| Crystal | Symmetry | Case | Theory | Remark | Spin population summed over all Al atoms [electrons] | Spin population summed over all F atoms [electrons] | Spin population summed over all O atoms [electrons] |
|---|---|---|---|---|---|---|---|
| alpha-Al2O3 | R-3c, No. 167 | F replacing O, charge state 0, total spin 1/2, approximate point group C2 | DD-PBE0 on HSE06 geometries | this charge is never the stable one | 0.50 | 0.17 | 0.33 |